{"formula": "InGaZnO₄ (amorphous, low density, 4.75 g/cm³)", "case": "Zn atom (bonded to 3 O; 3.82 Å from the defect) at an O vacancy (charge +2; the missing O was bonded to 3 In and 1 Ga; nearest metals In at 2.0 Å, Ga at 2.2 Å, In at 2.4 Å, In at 2.8 Å and Zn at 3.5 Å)", "xc": "r²SCAN", "remark": "not checked against measurements; a learned potential made the glass; without the cell's charged background, about 0.2 eV higher per unit of positive charge; with the core hole its sign may differ", "Zn 1s binding energy shift in the initial-state approximation, relative to the Zn mean in the pristine film [eV]": 0.45, "initial-state contribution to the Zn 1s binding energy shift, referenced to the same atom with no defect present [eV]": -0.36}
{"formula": "Ga-Zn-O in the amorphous phase (Ga:Zn at. ratio 1:1)", "case": "Zn atom (bonded to 5 O; 3.76 Å from the defect) at interstitial H (charge -1; as H on metal; nearest metals Ga at 1.6 Å, Zn at 2.4 Å, Ga at 3.0 Å, Ga at 3.2 Å and Zn at 3.3 Å)", "xc": "r²SCAN", "remark": "not checked against measurements; a learned potential made the glass; usually not the lowest form at this charge; without the cell's charged background, about 0.2 eV higher per unit of positive charge; with the core hole its sign may differ", "Zn 1s binding energy shift in the initial-state approximation, relative to the Zn mean in the pristine film [eV]": -0.44, "initial-state contribution to the Zn 1s binding energy shift, referenced to the same atom with no defect present [eV]": 0.16}
{"formula": "amorphous indium gallium zinc oxide with an atomic ratio of In:Ga:Zn = 1:3:6", "case": "Zn atom (bonded to 5 O; 2.40 Å from the defect) at interstitial H (charge +1; as a hydroxyl; nearest metals Zn at 2.2 Å, Zn at 2.4 Å, Zn at 2.4 Å, Ga at 2.6 Å and Zn at 2.8 Å)", "xc": "r²SCAN", "remark": "not checked against measurements; a learned potential made the glass; includes a lasting rearrangement of the glass; without the cell's charged background, about 0.2 eV higher per unit of positive charge; with the core hole its sign may differ", "Zn 1s binding energy shift in the initial-state approximation, relative to the Zn mean in the pristine film [eV]": -0.09, "initial-state contribution to the Zn 1s binding energy shift, referenced to the same atom with no defect present [eV]": 0.27}
{"formula": "In-Zn-O in the amorphous phase (In:Zn at. ratio 1:3)", "case": "Zn atom (bonded to 4 O; 3.10 Å from the defect) at an O vacancy (charge 0; the missing O was bonded to 3 In and 1 Zn; nearest metals In at 2.0 Å, In at 2.0 Å, In at 2.7 Å, Zn at 2.7 Å and Zn at 2.9 Å)", "xc": "r²SCAN", "remark": "not checked against measurements; a learned potential made the glass; it may ionize in a larger cell; with the core hole its sign may differ", "Zn 1s binding energy shift in the initial-state approximation, relative to the Zn mean in the pristine film [eV]": 0.11, "initial-state contribution to the Zn 1s binding energy shift, referenced to the same atom with no defect present [eV]": 0.14}
{"formula": "Ga-Zn-O in the amorphous phase (Ga:Zn at. ratio 1:5)", "case": "Zn atom (bonded to 3 O; to 4 O without the defect; 3.56 Å from the defect) at an O vacancy holding one H (charge +1; as H on metal; the missing O was bonded to 4 Zn; nearest metals Zn at 1.7 Å, Zn at 2.1 Å, Zn at 2.8 Å, Zn at 3.2 Å and Zn at 3.6 Å)", "xc": "r²SCAN", "remark": "not checked against measurements; a learned potential made the glass; includes a lasting rearrangement of the glass; without the cell's charged background, about 0.2 eV higher per unit of positive charge; with the core hole its sign may differ", "Zn 1s binding energy shift in the initial-state approximation, relative to the Zn mean in the pristine film [eV]": 0.88, "initial-state contribution to the Zn 1s binding energy shift, referenced to the same atom with no defect present [eV]": 0.82}
{"formula": "amorphous indium gallium zinc oxide with an atomic ratio of In:Ga:Zn = 3:1:2", "case": "Zn atom (bonded to 4 O; 2.38 Å from the defect) at interstitial H (charge -1; as a hydroxyl; nearest metals Zn at 2.4 Å, Zn at 2.4 Å, Zn at 2.6 Å, In at 2.6 Å and In at 2.7 Å)", "xc": "r²SCAN", "remark": "not checked against measurements; a learned potential made the glass; it may ionize in a larger cell; metals trap two of the electrons, and in HSE06 such forms are almost never as stable as charge +1; without the cell's charged background, about 0.2 eV higher per unit of positive charge; with the core hole its sign may differ", "Zn 1s binding energy shift in the initial-state approximation, relative to the Zn mean in the pristine film [eV]": 0.10, "initial-state contribution to the Zn 1s binding energy shift, referenced to the same atom with no defect present [eV]": 0.06}
{"formula": "amorphous In-Ga-Zn oxide (In:Ga:Zn = 2:1:3)", "case": "Zn atom (bonded to 4 O; to 5 O without the defect; 3.79 Å from the defect) at an O vacancy holding one H (charge -1; as H on metal; the missing O was bonded to 2 In and 1 Zn; nearest metals Zn at 1.8 Å, In at 2.1 Å, In at 2.3 Å, In at 3.3 Å and In at 3.4 Å)", "xc": "r²SCAN", "remark": "not checked against measurements; a learned potential made the glass; metals trap two of the electrons, and in HSE06 such forms are almost never as stable as charge +1; includes a lasting rearrangement of the glass; without the cell's charged background, about 0.2 eV higher per unit of positive charge; with the core hole its sign may differ", "Zn 1s binding energy shift in the initial-state approximation, relative to the Zn mean in the pristine film [eV]": -0.12, "initial-state contribution to the Zn 1s binding energy shift, referenced to the same atom with no defect present [eV]": 0.14}
{"formula": "amorphous indium gallium zinc oxide with an atomic ratio of In:Ga:Zn = 1:1:4", "case": "Zn atom (bonded to 4 O; 3.86 Å from the defect) at interstitial H (charge +1; as a hydroxyl; nearest metals Ga at 2.5 Å, Zn at 2.5 Å, Zn at 2.5 Å, Zn at 2.6 Å and Zn at 2.9 Å)", "xc": "r²SCAN", "remark": "not checked against measurements; a learned potential made the glass; without the cell's charged background, about 0.2 eV higher per unit of positive charge; with the core hole its sign may differ", "Zn 1s binding energy shift in the initial-state approximation, relative to the Zn mean in the pristine film [eV]": 0.07, "initial-state contribution to the Zn 1s binding energy shift, referenced to the same atom with no defect present [eV]": -0.01}
{"formula": "In-Zn-O in the amorphous phase (In:Zn at. ratio 1:1)", "case": "Zn atom (bonded to 4 O; 3.18 Å from the defect) at an O vacancy holding one H (charge +1; as H on metal; the missing O was bonded to 3 In and 1 Zn; nearest metals Zn at 2.0 Å, In at 2.2 Å, In at 2.2 Å, In at 2.7 Å and Zn at 3.3 Å)", "xc": "r²SCAN", "remark": "not checked against measurements; a learned potential made the glass; without the cell's charged background, about 0.2 eV higher per unit of positive charge; with the core hole its sign may differ", "Zn 1s binding energy shift in the initial-state approximation, relative to the Zn mean in the pristine film [eV]": -0.12, "initial-state contribution to the Zn 1s binding energy shift, referenced to the same atom with no defect present [eV]": 0.02}
{"formula": "amorphous In-Ga-Zn oxide (In:Ga:Zn = 1:4:1)", "case": "Zn atom (bonded to 5 O; 3.47 Å from the defect) at an O vacancy (charge 0; the missing O was bonded to 3 Ga; nearest metals Ga at 1.5 Å, Ga at 1.7 Å, Ga at 2.3 Å, Ga at 3.1 Å and Zn at 3.1 Å)", "xc": "r²SCAN", "remark": "not checked against measurements; a learned potential made the glass; with the core hole its sign may differ", "Zn 1s binding energy shift in the initial-state approximation, relative to the Zn mean in the pristine film [eV]": -0.04, "initial-state contribution to the Zn 1s binding energy shift, referenced to the same atom with no defect present [eV]": -0.11}
{"formula": "amorphous indium gallium zinc oxide with an atomic ratio of In:Ga:Zn = 1:3:2", "case": "Zn atom (bonded to 4 O; 3.35 Å from the defect) at interstitial H (charge -1; as a hydroxyl; nearest metals Zn at 2.6 Å, In at 2.6 Å, In at 2.7 Å, Ga at 3.0 Å and Ga at 3.1 Å)", "xc": "r²SCAN", "remark": "not checked against measurements; a learned potential made the glass; metals trap two of the electrons, and in HSE06 such forms are almost never as stable as charge +1; without the cell's charged background, about 0.2 eV higher per unit of positive charge; with the core hole its sign may differ", "Zn 1s binding energy shift in the initial-state approximation, relative to the Zn mean in the pristine film [eV]": -0.59, "initial-state contribution to the Zn 1s binding energy shift, referenced to the same atom with no defect present [eV]": 0.01}
{"formula": "amorphous indium gallium zinc oxide with an atomic ratio of In:Ga:Zn = 1:1:2", "case": "Zn atom (bonded to 4 O; 3.69 Å from the defect) at an O vacancy (charge 0; the missing O was bonded to 2 Ga and 1 Zn; nearest metals Ga at 1.5 Å, Ga at 1.8 Å, Ga at 3.2 Å, Zn at 3.3 Å and Zn at 3.4 Å)", "xc": "r²SCAN", "remark": "not checked against measurements; a learned potential made the glass; includes a lasting rearrangement of the glass; with the core hole its sign may differ", "Zn 1s binding energy shift in the initial-state approximation, relative to the Zn mean in the pristine film [eV]": 0.09, "initial-state contribution to the Zn 1s binding energy shift, referenced to the same atom with no defect present [eV]": 0.17}